GeSi2N4 (Pm), -1.2% biaxial strain in the (001) plane by GGA-PBEsol => maximum first-shell N–neighbour separation r_max 1.829 Å, out-of-plane strain normal to (001) 0.945 %
spinel Y2CdS4 (Fd-3m), at 0.5 GPa by GGA-PBEsol (remark: without LO-TO splitting) => highest phonon wavenumber at q = 0 (without LO–TO splitting) 336 cm-1
GdY2N3 (P-3m1, trigonal) by WC => calculated VBM–CBM gap 0.00 eV
Mo5Ge3 (I4/mcm) by LDA => D(E) averaged from about 0.4 eV below to about 0.4 eV above E_F 0.640 states/eV per atom